Simulation summary

r2SCAN predicts that orthorhombic Nb14RhPt (Cmmm) has a ρλ along the worst axis of 12.3 ×10⁻¹⁶ Ω m². HSE06 gives FePd8Cu2 (C2/m) a calculated bandgap of 0.00 eV. r²SCAN+rVV10 gives LaYBi (I4/mmm) an EFG V_zz (La) of -20.8 ×10²¹ V/m², a La-site field-gradient asymmetry parameter of 0.29, an abs(C_Q) for La of 104 MHz, a highest zero-field quadrupole resonance frequency of the La nuclei of 22.0 MHz, an EFG V_zz (Y) of -3.96 ×10²¹ V/m² and an Y-site field-gradient asymmetry parameter of 0.00. r2SCAN predicts that cubic TaNbWMn (F-43m) has a volume per atom of 15.7 A^3/atom. r2SCAN predicts that orthorhombic Ti3NiIr2In2Ga (Amm2) has a density of states at the Fermi level of 0.22 per eV per atom. r2SCAN predicts that tetragonal Co3Al2Si (P4/mmm) has an unscreened intraband plasma energy of 4.93 eV, a lowest of the three principal unscreened plasma energies of 4.61 eV, a solar absorptivity of the opaque material of 49 %, a visible light transmittance of a 10 nm film of 35 % and a mean imaginary dielectric constant ε₂ due to interband transitions at wavelengths of 800 to 2500 nm of 14. r2SCAN gives NaCuCdF6 (P-31c) a number of electrons in occupied 3d states per Cu atom of 8.7, an occupied Cu 3d band centre relative to the VBM of -3.09 eV, a number of electrons in occupied 4d states per Cd atom of 9.9, an occupied Cd 4d band centre relative to the VBM of -4.80 eV, a number of electrons in occupied 2p states per F atom of 5.7 and an occupied F 2p band centre relative to the VBM of -1.85 eV. r2SCAN predicts that BaSrCu2P2 (P-3m1) has a volume-normalized absorption cross section of a small nanosphere in water (400–700 nm) of 10 μm²/μm³ and a volume-normalized absorption cross section of a small nanosphere in water (700–1350 nm) of 1.2 μm²/μm³. r2SCAN predicts that monoclinic La2ScCrSe6 (P21/c) has a net magnetization of 0.30 μB/atom. r²SCAN shifted to the HSE06 gap gives trigonal TlBaIO6 (P-31c) an ordinary refractive index at 589 nm of 1.94 and a refractive index along the c axis at 589 nm of 1.85. HSE06 gives monoclinic molybdenum trichloride oxide (P21/c) a calculated E_g^dir of 2.71 eV. r2SCAN gives the 121Sb Mössbauer spectrum of TmPtSb (F-43m) a Sb isomer shift relative to InSb of 1.71 mm/s and an eQV_zz(Sb) of 0.00 mm/s. r2SCAN predicts that orthorhombic V4Mn3Ru (Pmmm) has an elastic constant C11 of 252 GPa, an elastic constant C12 of 55.4 GPa, an elastic constant C13 of 51.6 GPa, an elastic constant C22 of 227 GPa, an elastic constant C23 of 45.6 GPa and an elastic constant C33 of 225 GPa. r2SCAN gives orthorhombic CaMg2MoN4 (Pmn21) an abs(C_Q) for Mg of 3.12 MHz, a highest zero-field quadrupole resonance frequency of the Mg nuclei of 0.919 MHz, an EFG V_zz (Mo) of 5.20 ×10²¹ V/m², a Mo-site field-gradient asymmetry parameter of 0.96, an abs(C_Q) for Mo of 2.77 MHz and a highest zero-field quadrupole resonance frequency of the Mo nuclei of 0.737 MHz. r2SCAN gives orthorhombic La3RuC3 (Cmcm) a NN Ru–C separation of 1.90 angstrom and a NN La–C separation of 2.55 angstrom. r²SCAN+rVV10 shifted to the HSE06 gap predicts that monoclinic CsCdRuBr6 (C2) has a long-wavelength limit of the optical refractive index n_∞ of 1.91, an ε_inf of 3.64, an optical constant n at 589 nm of 2.25, a Δn (long-wavelength limit) of 0.077, a birefringence Δn at 589 nm of 0.665 and a direct-transition absorption onset at α = 1 × 10⁴ cm⁻¹ of 2.00 eV.